1. interstitial Y atom in amorphous hydrogenated silicon carbonitride, a-SiCN:H, containing 21 at.% H, q = 0, average of the lowest-energy sites of the cells: DFT-r2SCAN (remark: this method missed its lab check; the glass is a bond-switching model; the guest binds to a flaw of the glass in some cells) distance between Y and the closest atom 2.17 Å